Calculated properties

## surface-fluorinated monoclinic HfO2(001) bearing 7.6 bridging fluorine atoms per square nanometer, surface Hf atom (bonded to 4 O and 2 F, and to F of the adsorbate; 0.8 Å below the adsorbate-free surface's top heavy atom) beside reacted NF3 (split into NO (with O from the slab, with no bond to the surface) and 3 × F (on Hf)), surface concentration Γ = 0.95 nm⁻²
HSE06 ΔSCF on r²SCAN+rVV10 geometries results
remark: its lab check passed, but had no case like this; one of several forms of this termination; the surface is metastable, as it has a lower form; other products may be lower; less sure for a transition metal in a compound
core-level Hf 4f7/2 binding-energy shift (relative to the substrate's own line): 0.05 eV